Calculated properties

Within MACE-MPA-0 (machine-learned potential), the (001) surface plane of protactinium carbide (PaC₂) in I4/mmm (slab thickness = 15.2 Å) is found to have a γ_surf of 1.9 J/m^2.

The (10-10) surface of TaNb5N6 in P-62m (4.4 Å film) was studied in MACE-MPA-0 (machine-learned potential), where its γ_surf equals 2.5 J/m^2.

Within DFT (PBE), a FeSi-type RuSi(001) slab in P2₁3 (slab thickness = 16.6 Å) is found to have a γ_surf of 2.1 J/m^2.

Within PET-MAD-S 1.6 (machine-learned potential), the (110) surface of zinc-blende AlP in F-43m (7.8 Å film) is found to have a γ_surf of 1.0 J/m^2.

Within DFT-LDA, a L11 PdPt(112̄0) slab in R3̄m (slab thickness = 7.0 Å) (remark: doubtful: it includes the strain energy of another functional's geometry) is found to have a γ_surf of 2.5 J/m^2.

Within PET-MAD-S 1.6 (machine-learned potential), a Ga₃P₂As(110) slab in Cmc2₁ (slab thickness = 11.4 Å) is found to have a γ_surf of 0.7 J/m^2.

The (100) surface of MnP in Pnma (7.7 Å film) was studied in CHGNet 0.3.0 (machine-learned potential), where its γ_surf equals 1.3 J/m^2.

The (001) surface of rutile GeO2 in P42/mnm (4.3 Å film) was studied in SevenNet-l3i5 (machine-learned potential), where its γ_surf equals 2.0 J/m^2.

Within PET-OMat-S (machine-learned potential), the (11-20) surface of Sr2N in R-3m (7.6 Å film) is found to have a γ_surf of 0.4 J/m^2.

Within r2SCAN+D3(BJ)-ATM, the (112̄0) surface plane of copper gallium aluminum oxide (Cu₂GaAlO₄) in P3̄m1 (slab thickness = 7.4 Å) is found to have a γ_surf of 1.5 J/m^2.

The (100) surface plane of Ag-Cu-Sn compound Ag₂CuSn in Pmn2₁ (slab thickness = 9.2 Å) was studied in PET-MAD-S 1.6 (machine-learned potential), where its γ_surf equals 0.8 J/m^2.

The (0001) surface plane of iron sulfide (Fe₂S₃) in R3̄c (slab thickness = 11.7 Å) was studied in DFT (PBE) (remark: doubtful), where its γ_surf equals 1.1 J/m^2.

Within DFT (PBEsol), the (100) surface of In3NAs2 in Imm2 (4.0 Å film) is found to have a γ_surf of 0.5 J/m^2.

a D019 Fe₃Ge(0001) slab (slab thickness = 6.2 Å) was studied in DFT (PBE) (remark: doubtful: it includes the strain energy of another functional's geometry), where its γ_surf equals 1.9 J/m^2.

Within r2SCAN+rVV10, the (001) surface plane of lutetium niobium oxide (LuNbO₄) in P2/c (slab thickness = 5.2 Å) (remark: doubtful: it includes the strain energy of another functional's geometry) is found to have a γ_surf of 1.2 J/m^2.

The (110) surface plane of hafnium niobium carbide (HfNbC₂) in P4/mmm (slab thickness = 9.1 Å) was studied in DFT (PBE), where its γ_surf equals 1.4 J/m^2.

The (101̄0) surface plane of magnesium telluride (MgTe) in P6₃mc (slab thickness = 3.9 Å) was studied in PET-OMat-S (machine-learned potential), where its γ_surf equals 0.3 J/m^2.

a Fe(111) slab in Fm3̄m (slab thickness = 15.7 Å) was studied in DFT (PBE) (remark: doubtful: it includes the strain energy of another functional's geometry), where its γ_surf equals 2.8 J/m^2. Experiment gives Fe (Im-3m) a mean surface energy of 2 J/m² (rounded value).

The (010) surface plane of nickel telluride (Ni₃Te₂) in P2₁/m (slab thickness = 5.6 Å) was studied in SevenNet-l3i5 (machine-learned potential), where its γ_surf equals 0.5 J/m^2.

Within MACE-MPA-0 (machine-learned potential), a δ′-NbN(101̄0) slab in P6₃/mmc (slab thickness = 5.2 Å) is found to have a γ_surf of 1.8 J/m^2.

Within SevenNet-l3i5 (machine-learned potential), the (11-20) surface of CrNi3 in P-6m2 (3.7 Å film) is found to have a γ_surf of 2.4 J/m^2.

Within DFT (PBE), the (010) surface plane of hafnium platinum silicide (HfPtSi₂) in Pmc2₁ (slab thickness = 6.8 Å) (remark: doubtful: it includes the strain energy of another functional's geometry) is found to have a γ_surf of 2.4 J/m^2.

a W₂GeSi₃(010) slab in Cmmm (slab thickness = 11.9 Å) was studied in DFT (PBEsol), where its γ_surf equals 2.4 J/m^2.

Within DFT (PBEsol), the (101̄0) surface plane of molybdenum nitride (MoN) in P6₃/mmc (slab thickness = 12.3 Å) is found to have a γ_surf of 2.3 J/m^2.